Calculated properties

HSE06 predicts that triclinic ordered Sb₂Se₂.₂₅S₀.₇₅ (space group P1̄) has a calculated Eg (direct) of 1.57 eV. HSE06 gives KAuIn2S4 (space group P-3m1) a calculated Eg (direct) of 2.50 eV and a calculated electronic band gap Eg with SOC included of 2.36 eV. r2SCAN predicts that the (11-20) surface of YRh3 (space group R-3m) has a WF of 4.06 eV. r2SCAN gives hexagonal AgRb₅P₂ (space group P6₃/mmc) a cell volume per atom of 36.9 Å3/atom. r2SCAN+rVV10 gives a (211)-oriented surface of orthorhombic CaO₃ (space group Aea2) (remark: may be polar) a γ_surf of 1.19 J/m². r2SCAN+rVV10 predicts that tetragonal Ta₂HfGe (space group P4₂/n) (face: (0 0 1)) has a mean specific surface energy of the Wulff polyhedron of 2.49 J/m², an area fraction of the dominant facet family in the Wulff shape of 30 %, a flatness of the Wulff polyhedron of 1, an elongation of the Wulff shape of 1.08, a Wulff crystal sphericity of 0.96 and a nanoparticle formation energy (size 5 nm) of -0.067 eV/atom. r2SCAN gives Rb2MgAuAs (space group Cmcm) a D_calc of 4.91 g/cm3, an energy relative to competing phases of 10 meV per atom and an E_coh of 2.51 eV/atom. HSE06 predicts that orthorhombic Nb₇SnS₁₆ (space group Pmma) has a calculated band gap of 0.28 eV. r2SCAN predicts that tetragonal Hf₂Al₂MgY₂CaO₁₂ (space group I4̄2d) has a calculated band gap of 5.55 eV. r2SCAN0 gives MgSO4 (space group Cmcm) a net spin moment of 0.00 μ_B/atom. r2SCAN+rVV10 predicts that tetragonal TiTl₄O₄ (space group P4₂/n) has a G-modulus of 5.3 GPa and a Young's modulus of 14.7 GPa. r2SCAN+rVV10 gives a (120)-oriented surface of triclinic GdPb₁₁SbTe₁₇ (space group P1) a γ_surf of 0.40 J/m². r2SCAN gives TaMnIr2 (space group P4/mmm) a bulk modulus B of 201 GPa. r2SCAN predicts that monoclinic Ti₄ScY₃O₁₄ (space group C2/c) has a cell volume per atom of 11.4 Å3/atom. DD-RSH-CAM predicts that monoclinic CsSi (space group C2/c) (against: water) has a calculated DD-RSH-CAM band gap of 2.53 eV. r2SCAN0 gives Ba24AuZr5O34(O2) (space group P1) a cell volume per atom of 18.3 Å3/atom. HSE06 predicts that Bi2MgS4 (space group C2/m) has a calculated Eg (direct) of 2.55 eV, a D_calc of 5.48 g/cm3 and an energy relative to competing phases of -10 meV per atom. r2SCAN predicts that a (001)-oriented surface of tetragonal Ir₂LaSi (space group I4₁/amd) has a WF of 3.74 eV. r2SCAN+U, at the ground state's structure gives monoclinic Gd₂Si₂O₇ (space group P2₁/c) a Ce(III) 5d level depth below EC (est.) of 0.82 eV. r2SCAN gives a (100)-oriented surface of orthorhombic LaBS₃ (space group Pna2₁) a valence band maximum below the vacuum level of 5.93 eV. PET-MAD, on structures that it relaxed and DFT didn't gives a (110)-oriented surface of tetragonal ZrYCN (space group P4/mmm) (remark: on (110), with the saddle 0.05 eV below the gas) an energy barrier for dissociating gaseous NH₃ on the surface from a machine learning force field (MLFF), with structures optimised by the same model of 0.00 eV. r2SCAN predicts that a (110)-oriented surface of orthorhombic Ta₂MgO₄ (space group Pnnm) has a γ_surf of 1.91 J/m². r2SCAN predicts that triclinic Cr₂Fe₆CuTe₆ (space group P1̄) has a formation energy per atom of -0.07 eV/atom. the study of a defect (r2SCAN, against HSE06's band edges) predicts that a Hᵢ center in famatinite-type In₀.₂₅Ga₀.₇₅P has a ΔEf of the defect at midgap under optimal growth conditions for its formation of 2.19 eV. RPBE gives a (110)-oriented surface of tetragonal CrAlFeO₄ (space group P4₁22) a CO adsorption energy (RPBE) of -0.44 eV. r2SCAN+rVV10 predicts that fischesserite (AuAg₃Se₂) has a D_calc of 9.16 g/cm3, an energy relative to competing phases of -17 meV per atom and an E_coh of 3.25 eV/atom. In experiments on AuAg3Se2 (I4132), the density is 9.1 g/cm³ (fischesserite, X-ray density). r2SCAN gives trigonal Ti₁₅BaC₁₂S₆ (space group P3̄1m) a specific surface energy of the easiest face in its most favourable termination of 0.70 J/m². HSE06+D3 predicts that monoclinic ZnCdGe₂N₄ (space group Pc) has a cell volume per atom of 11.9 Å3/atom. r2SCAN gives orthorhombic Zr₅Ge₄ (space group Cmce) a formation energy per atom of -0.89 eV/atom. r2SCAN gives a (010)-oriented surface of perovskite VNdO₃ a γ_surf of 1.47 J/m². HSE06 predicts that spinel Al₂CdO₄ has a calculated band gap of 4.50 eV. r2SCAN+rVV10 predicts that KTaW8Se6S12 (space group P63/mmc) has a mean specific surface energy of the Wulff polyhedron of 0.36 J/m², an area fraction of the dominant facet family in the Wulff shape of 69 %, a flatness of the Wulff polyhedron of 7.19, an elongation of the Wulff shape of 1 and a nanoparticle formation energy (size 5 nm) of -0.768 eV/atom.